Computed values

a shorted capacitor of polar (Pca21) Hf0.5Zr0.5O2 (001) between Ti-ended TiN(111) electrodes, 8 cation planes thick, ordered alloy, rock-salt TiN strained to fit the film, abrupt single-domain model, polarization counted from cubic fluorite, planes counted from the interface that the polarization points away from by r2SCAN+rVV10 (remark: not checked against measurements; the film became distorted at an interface) => out-of-plane polar displacement of cations relative to anions in cation layer 2 0.25 Å, out-of-plane polar displacement of cations relative to anions in cation layer 3 0.26 Å, out-of-plane polar displacement of cations relative to anions in cation layer 4 0.26 Å, out-of-plane polar displacement of cations relative to anions in cation layer 5 0.26 Å, out-of-plane polar displacement of cations relative to anions in cation layer 6 0.26 Å, out-of-plane polar displacement of cations relative to anions in cation layer 7 0.18 Å
a shorted capacitor of polar (Pca21) Hf0.5Zr0.5O2 (001) between W(111) electrodes, 8 cation planes thick, ordered alloy, bcc W strained to fit the film, abrupt single-domain model, polarization counted from cubic fluorite, planes counted from the interface that the polarization points away from by r2SCAN+rVV10 (remark: not checked against measurements; the electrode is strained by up to 6.7%) => out-of-plane polar displacement of cations relative to anions in cation layer 2 0.31 Å, out-of-plane polar displacement of cations relative to anions in cation layer 3 0.32 Å, out-of-plane polar displacement of cations relative to anions in cation layer 4 0.33 Å, out-of-plane polar displacement of cations relative to anions in cation layer 5 0.33 Å, out-of-plane polar displacement of cations relative to anions in cation layer 6 0.34 Å, out-of-plane polar displacement of cations relative to anions in cation layer 7 0.35 Å
a shorted capacitor of polar (Pca21) Hf0.5Zr0.5O2 (001) between Mo(110) electrodes, 8 cation planes thick, ordered alloy, bcc Mo strained to fit the film, single domain, polarization counted from cubic fluorite, with Si in place of all the outermost cations at its top interface, polarized toward the top interface, planes counted from the interface that the polarization points away from by r2SCAN+rVV10 (remark: not checked against measurements; an interface reacted) => out-of-plane polar displacement of cations relative to anions in cation layer 2 0.25 Å, out-of-plane polar displacement of cations relative to anions in cation layer 3 0.26 Å, out-of-plane polar displacement of cations relative to anions in cation layer 4 0.26 Å, out-of-plane polar displacement of cations relative to anions in cation layer 5 0.27 Å, out-of-plane polar displacement of cations relative to anions in cation layer 6 0.27 Å, out-of-plane polar displacement of cations relative to anions in cation layer 7 0.29 Å
polar Pca2_1 Hf₀.₅Zr₀.₅O₂(001) slab between the (0001) faces of two ruthenium electrodes shorted together, 8 cation planes thick, ordered alloy, hcp Ru strained to fit the film, abrupt single-domain model, polarization counted from cubic fluorite, planes counted from the interface that the polarization points away from by r2SCAN+rVV10 (remark: not checked against measurements; the electrode is strained by up to 5.9%) => out-of-plane polar displacement of cations relative to anions in cation layer 2 0.30 Å, out-of-plane polar displacement of cations relative to anions in cation layer 3 0.31 Å, out-of-plane polar displacement of cations relative to anions in cation layer 4 0.31 Å, out-of-plane polar displacement of cations relative to anions in cation layer 5 0.31 Å, out-of-plane polar displacement of cations relative to anions in cation layer 6 0.32 Å, out-of-plane polar displacement of cations relative to anions in cation layer 7 0.34 Å